| formula | symmetry | theory | remark | mixing energy relative to TaPtSe4 and TaZrSe4 in the C2/c structure [meV atom⁻¹] |
|---|---|---|---|---|
| Ta2ZrPtSe8 | No. 5 | SevenNet-0 (machine-learned potential) | doubtful: it includes the strain energy of another functional's geometry | 22.93 |